DFT results

Compound & Case & Functional & Remark & a_iso(²⁷Al) [MHz] & ²⁷Al dipolar hyperfine coupling b (A∥ = a_iso + 2b) [MHz] \\
\hline
alpha-Al2O3 & O-Y pair (O_i–Y_Al), charge +1, spin 1/2, about C1 symmetry, nucleus: Al with 6 O at 1.77 to 1.96 Å, 1.79 Å from the atom with the most spin & HSE06 & the isotropic part lacks core polarization & -17.1 & 1.46 \\
2H-AlN & Zr-Mg pair (ZrAl–MgAl), charge -1, spin 1/2, about Cs symmetry, nucleus: Al with 4 N at 1.84 to 1.90 Å, 3.25 Å from the atom with the most spin, mean of 2 alike & HSE06 & the isotropic part lacks core polarization & 14.4 & 1.19 \\